First-principles data

rhombohedral AgFe(CO<sub>3</sub>)<sub>2</sub> (space group R-3, rhombohedral); r²SCAN+U; energy above hull: 0.0 meV/atom; density: 4.34 g/cm³
orthorhombic cadmium beryllium sulfide CdBeS<sub>2</sub> (space group Pmc2<sub>1</sub>, orthorhombic); r²SCAN; elastic constant (C11): 111 GPa; elastic constant (C12): 49.9 GPa; elastic constant (C13): 38.8 GPa; elastic constant (C22): 132 GPa; elastic constant (C23): 56.0 GPa; elastic constant (C33): 149 GPa
GdZnAsO (space group P4/nmm); r²SCAN; formation energy: -2.00 eV per atom
rhombohedral sodium manganese chloride Na<sub>2</sub>Mn<sub>3</sub>Cl<sub>8</sub> (space group R-3m, rhombohedral); r²SCAN+U; mean phonon frequency (Na): 139 cm-1; mean phonon frequency (Mn): 148 cm-1; mean phonon frequency (Cl): 161 cm-1
orthorhombic GeO (space group Pbcm, orthorhombic); r²SCAN+rVV10; formation energy: -1.15 eV per atom [expt.: GeO (phase not stated): formation enthalpy -261.9 kJ/mol, or -1.357 eV/atom (298 K)]
rhombohedral Cu<sub>3</sub>MoO<sub>3</sub>F<sub>3</sub> (space group R3, rhombohedral); r²SCAN; electron Frohlich coupling: 1.40; electron polaron binding: 46 meV; electron polaron mass: 1.4 m_e; hole Frohlich coupling: 2.92; hole polaron binding: 100 meV; hole polaron mass: 10 m_e
tetragonal silver magnesium indium selenide AgMg<sub>2</sub>InSe<sub>4</sub> (space group I-42m, tetragonal); r²SCAN + SOC; undoped Seebeck coefficient with scattering by density of states (900 K): -897 μV/K
NH4CsF2 (space group Pnma); r²SCAN; strongest infrared line: 2871 cm-1; strongest infrared line's intensity: 1909 km/mol; total infrared intensity: 7002 km/mol; highest polar longitudinal frequency: 3269 cm-1
trigonal silver zinc aluminum fluoride AgZnAlF<sub>6</sub> (space group P-31c, trigonal); r²SCAN; mean on site force constant (Ag): 52 N/m; mean on site force constant (Zn): 186 N/m; mean on site force constant (Al): 384 N/m; mean on site force constant (F): 137 N/m
orthorhombic mercury cadmium sulfide HgCd<sub>3</sub>S<sub>4</sub> (space group Pmn2<sub>1</sub>, orthorhombic); r²SCAN+rVV10; energy above hull: 13 meV/atom; cohesive energy: 2.77 eV/atom; density: 5.49 g/cm³; formation energy with spin-orbit coupling: -0.638 eV/atom
orthorhombic BaBiO(BO<sub>3</sub>) (space group Pnma, orthorhombic); r²SCAN; electron Frohlich coupling: 2.97; electron polaron binding: 138 meV; electron polaron mass: 1.4 m_e; mean longitudinal polar phonon: 45 meV
CaLaBiTe (space group R3m); r²SCAN + SOC (remark: The undoped crystal's own electrons and holes change the coefficient by 10 μV/K or more up to 10¹⁹ per cm³ at 300 K, up to 10¹⁹ at 600 K and up to 10²⁰ at 900 K, and the second set's often at heavier doping and lower temperature too. Those values, of which some even have their sign reversed, hang on the gap, and on giving electrons and holes the same relaxation time. r2SCAN usually makes a gap too narrow. HSE06 gives these bands a gap of 0.14 eV); undoped conductivity over relaxation time (a, 300 K): 0.17 ×10¹⁸ per Ω m s; undoped conductivity over relaxation time (a, 600 K): 1.5 ×10¹⁸ per Ω m s; undoped conductivity over relaxation time (a, 900 K): 3.9 ×10¹⁸ per Ω m s; undoped conductivity over relaxation time (c, 300 K): 0.16 ×10¹⁸ per Ω m s; undoped conductivity over relaxation time (c, 600 K): 1.4 ×10¹⁸ per Ω m s; undoped conductivity over relaxation time (c, 900 K): 4.0 ×10¹⁸ per Ω m s